Pt<sub>4</sub>SnSi<sub>3</sub>S<sub>4</sub> in P1, no. 1; r2SCAN meta-GGA; static dielectric constant ε<sub>0</sub>: 19.4
In2IBr in P-1; rVV10; Hill-averaged shear modulus G<sub>H</sub>: 4.16 GPa; Young's modulus (Voigt–Reuss–Hill average): 11.31 GPa; ν<sub>VRH</sub>: 0.358
Bi<sub>3</sub>AsSe<sub>6</sub> in R3m, no. 160, -1% equibiaxial strain in (0001); SevenNet-0+D3(BJ) (machine-learned potential); wavenumber of the lowest-lying optical phonon at the Brillouin zone centre (negative if imaginary): -35.49 cm-1
LaYRu<sub>2</sub>Co<sub>2</sub>B<sub>4</sub> in C222, no. 21; HSE06 hybrid DFT; speed of sound (longitudinal, polycrystalline): 5.758 km s⁻¹; speed of sound (shear waves, polycrystal): 3.273 km s⁻¹; Debye temperature from elastic constants: 451.0 K